According to GGA-PBEsol, Fe3MnNi12 (P4/mmm) has a K0 of 221 GPa.
According to HSE06+D3, Al2TeSe4 (C2/m) (on the lattice of Ga2TeSe4) has a mean nearest-neighbour distance of 2.429 Å and a mean distance between the aluminum site and the 4 closest atoms of 2.419 Å.